* gaseous InH2(PH3)⁻, singlet, anion of: dihydrido(phosphine)indium: ωB97X-D3(BJ) shortest In-H distance (center to ligand) 1.882 Å, longest In-H distance (center to ligand) 1.921 Å, In-P distance 2.887 Å, H-In-H angle 92 degrees, smallest H-In-P angle 62 degrees, largest H-In-P angle 83 degrees
* gaseous InH2(NEt2), name: (diethylamido)dihydridoindium: ωB97X-D3(BJ) shortest In-H distance (center to ligand) 1.709 Å, longest In-H distance (center to ligand) 1.719 Å, In-N distance 2.014 Å, H-In-H angle 127 degrees, smallest H-In-N angle 111 degrees, largest H-In-N angle 122 degrees